{"formula": "amorphous gallium zinc oxide with an atomic Ga:Zn ratio of 1:2", "case": "O atom (bonded to 2 Ga and 1 Zn at 1.83 to 2.00 Å) (the higher in coupling of 2 such), undefected host, quenched structure no. 4", "xc": "LAK on r²SCAN geometries", "remark": "such values missed their lab check; a learned potential made the glass", "¹⁷O quadrupolar coupling constant C_Q [MHz]": 4.99}
{"formula": "antipolar orthorhombic Pbca Hf₀.₅Zr₀.₅O₂ with a lanthanum cation fraction of 12.5% and a compensating oxygen-vacancy concentration of 3.12% of O sites", "case": "lattice-matched to the polar phase's (001) plane under -2% biaxial strain, own minimum-energy orientation, cation disorder from a single Hf₁₄Zr₁₄La₄O₆₂ SQS", "xc": "r²SCAN+rVV10", "remark": "not checked against measurements", "energy difference ΔE w.r.t. the monoclinic (m) film [meV per formula unit]": -47.6}
{"formula": "splitting of the Si–N linkage of Si(NH₂)₂(OH)-N(SiH₃)₂ (a molecular model of silicon nitride) by a pair of HF molecules in aqueous media", "case": "microsolvated by 3 additional H2O, c(preassociated etchant) = 1 mol/L, associative path", "xc": "ωB97M-V/C-PCM//B3LYP-D4", "remark": "this method missed its lab check", "ΔG(separated reactants → product complex) at 25 °C [kJ/mol]": -124.3}
{"formula": "amorphous indium gallium oxide with an atomic In:Ga ratio of 2:1", "case": "Ga atom (bonded to 5 O; 3.66 Å from the defect) at an O vacancy (charge 0; the missing O was bonded to 2 In and 1 Ga; nearest metals Ga at 1.6 Å, In at 1.9 Å, In at 2.6 Å, Ga at 3.1 Å and In at 3.6 Å)", "xc": "LAK on r²SCAN geometries", "remark": "such values missed their lab check; a learned potential made the glass", "nuclear quadrupole coupling constant C_Q of ⁷¹Ga [MHz]": -8.4}
{"formula": "adlayer of CuCp on Al/Cu-terminated θ-CuAl2(101)", "case": "surface cell area 1.41 nm²", "xc": "rev-vdW-DF2", "remark": "may be far too high, as forms that rebuild the surface were set aside", "work function at an adsorbate density of 5.0 nm⁻² [eV]": 4.73, "average QTAIM (Bader) charge per adsorbate at 5.0 nm⁻² [e]": -0.81}
{"formula": "GaN", "case": "Si_Ga–Mg_Ga pair, charge 0, C1 symmetry, local vibrational mode: the 9th highest of 9, in a phonon gap", "xc": "DFT (r2SCAN)", "remark": "its lab check passed, but had no case like this", "harmonic vibrational frequency shift on substituting ³⁰Si for the defect's ²⁸Si [cm-1]": -5.7, "harmonic ¹⁴N → ¹⁵N isotope shift for an N atom 1.79 Å from the defect Si atom [cm-1]": -1.8}
{"formula": "sublimation 1/2 Ca2(C9H21N2O)2(hmds)2(s) → CaC15H39N3OSi2(g) (C9H21N2O has SMILES CCC([O-])(CN(C)C)CN(C)C)", "case": "molecular crystal, space group Pbca, 4 formula units per primitive cell, hypothetical packing copied from the Sr analogue", "xc": "r²SCAN-D4//rev-vdW-DF2", "remark": "the same calculation in rev-vdW-DF2 missed its lab check on differences between like compounds", "sublimation energy at 0 K without ZPE [kJ/mol]": 203.1, "approximate solid-to-gas enthalpy change at 298 K (static energy change − 2RT) [kJ/mol]": 198.2}
{"formula": "Al3Ni", "sg": "Pnma", "case": "interstitial O next to a vacancy of Ni", "xc": "DFT (PBEsol)", "remark": "not checked against measurements; a lower pair with a displaced host atom isn't counted", "ΔEf relative to the most stable O site (Al-rich limit set by E_f = 0 for a native defect) [eV]": 0.00, "ΔEf relative to the most stable O site (Ni-rich limit set by E_f = 0 for a native defect) [eV]": 1.05, "defect formation energy relative to the lowest-energy O site, with chemical potentials halfway between their extremes [eV]": 0.13}